{"compound": "Mo3Si", "space_group": "Pm-3n, cubic", "system": "jump of one matrix silicon atom into an adjacent vacant silicon site, hop length 4.23 Å, hop vector (0.5, 0.5, 0.5) in units of the lattice vectors a, b, c", "method": "r²SCAN", "remark": "not checked against measurements", "energy barrier E_b [eV]": 7.20}
{"compound": "amorphous InGaZnO4 of low density (4.75 g/cm³)", "system": "In atom (bonded to 5 O; 2.65 Å from the defect) at interstitial H (charge +1; as a hydroxyl; nearest metals Zn at 2.5 Å, Ga at 2.6 Å, Zn at 2.6 Å, In at 2.6 Å and In at 2.8 Å)", "method": "r²SCAN", "remark": "such values missed their lab check, which had only other elements; a learned potential made the glass", "¹¹⁵In NMR quadrupolar coupling parameter C_Q [MHz]": 354, "quadrupolar asymmetry": 0.88}
{"compound": "amorphous SiO2 surface at a coverage of 4.1 OH per nm²", "system": "surface O atom (bonded to Si, and to Sn of the adsorbate; 0.4 Å below the adsorbate-free surface's top heavy atom) beside reacted Sn(NMe2)4 (turned into C8H25N4Sn (with H from the slab, on O)), surface concentration Γ = 0.69 nm⁻²", "method": "r2SCAN+rVV10", "remark": "one small patch, and a learned potential made the glass; the surface is metastable, as it has a lower form; other products may be lower", "O-Si bond distance [Å]": 1.59, "length of the O-Sn bond to the adsorbed species [Å]": 2.05}
{"compound": "reaction Ru(dmbd)(CO)3* + O* → Ru(CH3C(CH)C(CH2)CH3)(CO)3* + OH* on Ru(0001) precovered with 7.5 O per nm²", "system": "1.59 nm² cell, dmbd: 2,3-dimethylbutadiene", "method": "harmonic transition-state theory on rev-vdW-DF2", "remark": "this method missed its lab check on clean surfaces' barriers; an adsorbed state may be short-lived; may be too fast, as any rise to the separated fragments isn't counted", "log10 k_fwd (s⁻¹ per site, unit coverages) at 200 °C": 0.3, "log10 k_fwd (s⁻¹ per site, unit coverages) at 300 °C": 2.7, "log10 k_fwd (s⁻¹ per site, unit coverages) at 400 °C": 4.4}
{"compound": "a free-standing (010) film of 4 cation layers cut from polar orthorhombic (Pca21) HfO2", "system": "polar axis c, bare", "method": "one-shot HSE06 on r2SCAN+rVV10 orbitals and geometries", "remark": "not checked against measurements; it may have no barrier to the lower form; only metastable; the k-mesh can miss a band edge", "mean ionization potential (IP) of the top and bottom surfaces [eV]": 8.19, "EA (average of both surfaces) [eV]": 2.70, "computed bandgap (counting any surface states) [eV]": 5.49}
{"compound": "gas-phase ligand exchange Pt(CH3)3Cp + SiH2Cl2 → Pt(CH3)2CpCl + SiH2ClCH3", "method": "ωB97M-V//ωB97X-D3(BJ)", "remark": "not checked against measurements; part of the path wasn't followed, so the barrier may be higher", "ΔH‡(298 K) relative to separated reactants on the singlet surface [kJ/mol]": 165.3}
{"compound": "ethyl mercaptan adsorbed on the clean (100) surface of copper", "system": "undissociated, 0.99 molecules/nm²", "method": "r2SCAN+rVV10", "remark": "this method missed its lab check", "adsorption energy, defined as E(adsorbate/surface) − E(surface) − E(free adsorbate) [eV]": -1.08}
{"compound": "Cu-decorated Σ13(431)/[-111] STGB in bcc-Mo", "system": "substitutional (Mo replaced), solute loading 0.99 atoms per nm²", "method": "r2SCAN + Landauer transport", "remark": "this method missed its lab check on pure metals' clean boundaries; may not be converged", "segregation-induced change in GB specific resistance [fΩ m²]": 0.056, "areal resistance [fΩ m²]": 0.867, "mean electron reflectivity [%]": 50.7, "Landauer conductance per unit area [×10¹⁵ S/m²]": 0.5845}
{"compound": "Si4O5N2 glass", "system": "reaction Si-O + HF → Si-F + H-O of one molecule with one Si-O bond, at a typical Si–O–Si linkage of 167°, breaking bond 1.61 Å, target Si bonded to 2 O and 2 N, leaving O to 2 Si", "method": "r2SCAN+rVV10", "remark": "not checked against measurements; a learned potential made the glass", "reactant complex energy with respect to the isolated molecule and the empty glass [eV]": -0.44}
{"compound": "Si", "system": "C_i-F_i associate, charge 0, spin 1/2, about Cs symmetry, nucleus: Si with 1 C at 1.85 Å and 3 Si at 2.34 to 2.46 Å, 1.85 Å from the atom with the most spin", "method": "r2SCAN on HSE06 geometries", "remark": "sensitive to the k-mesh", "Voronoi spin population of the atom [electrons]": 0.004}
{"compound": "CoAl", "space_group": "Pm-3m, cubic", "system": "shear displacement of 1/2[1-11] across the (110) slip plane, 2% in-plane biaxial compression", "method": "LDA on r2SCAN geometries", "remark": "not checked against measurements", "γ_usf, relaxed parallel as well as perpendicular to the slip plane [mJ/m²]": 1332}
{"compound": "bare α-Al2O3(0001)", "system": "Hf atom (in C9H24HfN3; bonded to 3 N, and to 3 O of the surface) of the adsorbed product of the step Hf(NEtMe)4 → Hf(NEtMe)3* + NEtMe*, coverage 0.73 per nm²", "method": "PBEsol ΔSCF on r2SCAN+rVV10 geometries", "remark": "not checked against measurements; the product may have lower forms; less sure, as electrons probably drifted into a level that the hole pulls down; less sure for a transition metal in a compound", "hafnium 4f7/2 photoemission binding-energy shift ΔE_b, referenced to Hf bound to 4 N in tetrakis(ethylmethylamino)hafnium gas [eV]": 1.47}